| formula | case | method | remark | bulk-to-segregation-site energy difference for the solute, substitutional in bulk Al3Sc as reference (negative = exothermic segregation) [eV] |
|---|---|---|---|---|
| S on the Al sublattice at the Σ5 (210)[001] symmetric tilt GB of Cu3Au-type Al3Sc | replacing aluminum 1.3 Å from the grain-boundary plane, one solute atom for every 1.12 nm² | r2SCAN meta-GGA | not checked against measurements | -1.39 |